compound; space group; functional; remark; formation energy referenced to the P312 phases of CsPbInCl6 and CsPbInBr6 [meV atom⁻¹]
triclinic CsPbInBr5Cl; P1, #1; HSE06; doubtful: it includes the strain energy of another functional's geometry; 0.134